When Al(dmap)(CH3) adsorbed on Al/Ni-terminated NiAl(110) (dmap: 1-dimethylamino-2-propoxide) is calculated with rev-vdW-DF2, the minimum adsorbate–surface Al–Ni distance is 2.37 Å, the nearest-neighbor distance from adsorbate Al to surface Al is 2.88 Å, the minimum adsorbate–surface O–Al distance is 1.94 Å, the length of the Al–C bond in the adsorbed state is 1.99 Å, the longest intra-adsorbate C-C bond length is 1.53 Å and the length of the Al–O bond in the adsorbed state is 1.86 Å.